DFT results

With PBEsol+D3(BJ), we obtain for a (1 0 0)-oriented orthorhombic Ga₂AlAsSb₂ surface (Imm2, no. 44) (thickness t = 4.3 Å) (remark: doubtful: it includes the strain energy of another functional's geometry) a γ_surf of 0.75 J/m².

Calculations on a (1 0 0)-oriented tetragonal lanthanum copper silicide LaCu₂Si₂ surface (I4/mmm, no. 139) (thickness t = 6.2 Å) with PBE (remark: doubtful: it includes the strain energy of another functional's geometry) yield a γ_surf of 1.41 J/m².